Simulation summary

Crystal  Space group  Functional  Energy of formation [eV per atom]
tetragonal Ga₂BeSe₄  No. 121  r2SCAN  -0.8